DFT results

monoclinic HfO2 (P21/c), Os on Hf's site, charge -3, spin 1/2, about C1 symmetry, nucleus: O with 2 Hf at 2.02 to 2.13 Å and 1 Os at 2.09 Å, 2.09 Å from the atom with the most spin by hybrid DFT (HSE06) (remark: this charge is never the stable one) -> principal ¹⁷O hyperfine value (smallest in size) 0.09 MHz, principal ¹⁷O hyperfine value (middle in size) 3.08 MHz, principal ¹⁷O hyperfine value (largest in size) 4.00 MHz, core-polarization part of the isotropic ¹⁷O hyperfine coupling 0.32 MHz